Simulation summary

Task: estimate the PBEsol result for the 90° H-T (head-to-tail) DW with wall plane (101) in Hf0.5Zr0.5O2 (Pca2_1, No. 29) (a twin that exchanges a and c, by the operation (c,-b,a), cations ordered in planes that alternate along b) (remark: not checked against measurements).
Answer: domain-wall energy 557.5 mJ/m², barrier for the whole wall to move one step, with oxygen staying in its cation tetrahedron 88.9 mJ/m² and cross-wall polarization change (O staying in its cation tetrahedron) 75.7 μC/cm2

Task: estimate the HSE06 on r2SCAN+rVV10 geometries result for the 180-degree domain wall lying in (010) in ferroelectric Pca21 ZrO2 (with the tetragonal pattern kept and the polar layers shifted by half a cell, at +1% biaxial strain across the polar axis) (remark: not checked against measurements).
Answer: domain-wall energy 213.2 mJ/m² and barrier for the whole wall to move one step, with oxygen staying in its cation tetrahedron 59.4 mJ/m²

Q: What does PBEsol give for the 180-degree domain wall lying in (010) in ferroelectric Pca21 HfO2 (with the tetragonal pattern reversed and the polar layers in register, which is locally Pbca, at -1% biaxial strain across the polar axis) (remark: not checked against measurements)?
A: The domain-wall energy is -49.8 mJ/m², the barrier for the whole wall to move one step, with oxygen staying in its cation tetrahedron is 510.3 mJ/m² and the cross-wall polarization change (O staying in its cation tetrahedron) is 114.8 μC/cm2.